| crystal | space group | functional | result |
|---|---|---|---|
| Na3IrHg2Sn3 | P-62m | DFT-r2SCAN | density 8.17 g/cm³; formation energy with respect to competing phases 32 meV per atom; crystal binding energy relative to isolated atoms 2.59 eV atom⁻¹; Fermi-level density of states 0.42 per eV per atom |
| LuScC | R3 | DFT-r2SCAN | density 6.74 g/cm³; formation energy with respect to competing phases 56 meV per atom; crystal binding energy relative to isolated atoms 5.80 eV atom⁻¹; Fermi-level density of states 0.40 per eV per atom |
| Mg4W3O14 | P-1 | r²SCAN+U | density 6.17 g/cm³; formation energy with respect to competing phases 53 meV per atom; Fermi-level density of states 0.09 per eV per atom |
| Al3Si2As3 | Pmn21, no. 31 | DFT-r2SCAN | density 3.38 g/cm³; formation energy with respect to competing phases 49 meV per atom; crystal binding energy relative to isolated atoms 4.01 eV atom⁻¹ |
| Sc6InHf2As3S9 | P-3m1 | DFT-r2SCAN | density 4.02 g/cm³; formation energy with respect to competing phases 72 meV per atom; crystal binding energy relative to isolated atoms 5.30 eV atom⁻¹ |
| pyrochlore Sm2Ti2O7 | - | DFT-r2SCAN | density 6.31 g/cm³ |
| Rh6CuIn5 | C2/m | DFT-PBEsol | density 11.13 g/cm³; formation energy with respect to competing phases -6 meV per atom; Fermi-level density of states 0.20 per eV per atom |
| W18O53(O2) | P-1, no. 2 | DFT-r2SCAN | density 6.89 g/cm³; formation energy with respect to competing phases 31 meV per atom; crystal binding energy relative to isolated atoms 6.36 eV atom⁻¹ |